{"compound": "Sc2IrNi2Pt", "space_group": "C2/c", "system": "[001]–[010] shear strain: +3.38%", "method": "PET-OMat-S (machine-learned potential)", "energy relative to the unstrained cell [meV/atom]": 4.107, "shear stress [GPa]": 2.501}
{"compound": "Rb4SiO4", "space_group": "P-1", "method": "MACE-MPA-0 (machine-learned potential)", "volume [Å³/atom]": 20.9}
{"compound": "HfCuSiAs", "space_group": "P4/nmm", "method": "DFT (PBEsol)", "energy of formation [eV/atom]": -0.60}
{"compound": "CuNbO3", "space_group": "R-3", "method": "EV93", "mean electron mass [m_e]": 2.62}
{"compound": "Ba2InO3Br", "space_group": "P4/nmm", "method": "DD-RSH-CAM", "calculated smallest direct gap [eV]": 4.839}
{"compound": "BaCuZn3", "space_group": "Pm-3m", "method": "HSE06 hybrid DFT", "lowest optical phonon at the zone centre (negative if imaginary) [cm⁻¹]": -36.66}
{"compound": "Cs3RbOCl2", "space_group": "Immm", "method": "DFT (PBEsol)", "volume [Å³/atom]": 37.7}
{"compound": "In2GaAs3", "space_group": "C2/m", "method": "vdW-DF-cx", "calculated band gap [eV]": 0.00}
{"compound": "CdI2-type VTe2", "system": "magnetic moments reversed on every other (10-11) plane", "method": "rev-vdW-DF2", "density of states within about 0.4 eV of the Fermi level [states/eV per atom]": 0.840, "largest spin moment on one atom [μB]": 0.914, "energy relative to the ferromagnetic start [meV per V atom]": 3.82}
{"compound": "CaV2Se4", "space_group": "Pnma", "method": "optB88-vdW", "remark": "doubtful: it includes the strain energy of another functional's geometry", "energy of formation [eV/atom]": -1.16}
{"compound": "IrP", "space_group": "Pnma", "method": "DFT (PBEsol)", "energy of formation [eV/atom]": -0.45}
{"compound": "36H-SiC", "space_group": "P3m1", "system": "[0001]–[11-20] shear strain: +6.75%", "method": "DFT (PBEsol)", "remark": "doubtful: the result may have an error that comes from the set-up or the analysis", "hole mass (harmonic mean over directions) [m_e]": 1.077, "measured": "unstrained SiC (phase not stated): hole mass 1 m_e"}
{"compound": "In7GaSe5S3", "space_group": "P3m1", "system": "at 3 GPa", "method": "HSE06+D3", "volume [Å³/atom]": 25.7}
{"compound": "SrMn2Te3", "space_group": "P-3m1", "method": "DFT-LDA", "remark": "not the ground state", "calculated band gap [eV]": 0.00}
{"compound": "Ag4Hg2SiGeSe4Te4", "space_group": "C2", "method": "HSE06 hybrid DFT", "volume [Å³/atom]": 29.3}
{"compound": "Bi2TaPO8", "space_group": "P2/c", "method": "SevenNet-l3i5+D3(BJ) (machine-learned potential)", "volume [Å³/atom]": 14.4}
{"compound": "MnGaB", "space_group": "Cmmm", "method": "DFT (PBEsol)", "energy of formation [eV/atom]": -0.37}
{"compound": "Na2SiS3", "space_group": "C2/m", "method": "PET-MAD-S 1.6 (machine-learned potential)", "volume [Å³/atom]": 22.4}
{"compound": "TaRu3", "space_group": "I4/mmm", "system": "same cell size and shape as TaAl3", "method": "DFT-LDA", "calculated band gap [eV]": 0.00}
{"compound": "Pd5TlSb", "space_group": "P4/mmm", "method": "HSE06 hybrid DFT", "calculated band gap [eV]": 0.00}
{"compound": "AsOF", "space_group": "Cc", "system": "under biaxial strain of +3% in the (100) plane", "method": "HSE06+BSE", "binding energy of the lowest direct exciton [eV]": 1.323, "energy of the lowest bright exciton [eV]": 4.320, "refractive index at 589 nm with excitons": 1.876}
{"compound": "InGa2NAs2", "space_group": "Imm2", "method": "MACE-MPA-0 (machine-learned potential)", "lowest optical phonon at the zone centre (negative if imaginary) [cm⁻¹]": 54.47}
{"compound": "Nb3VO8F4", "space_group": "Pmm2", "system": "on the lattice of TaNb3O8F4", "method": "evGW0@r2SCAN", "calculated band gap [eV]": 3.32}
{"compound": "MnFe11Co4Pd2Ni2", "space_group": "I4mm", "system": "same cell size and shape as MnFe11Pt4Pd2Ni2", "method": "BEEF-vdW", "density of states within about 0.4 eV of the Fermi level [states/eV per atom]": 0.941, "spin polarisation near the Fermi level [%]": -48.01, "largest spin moment on one atom [μB]": 3.039}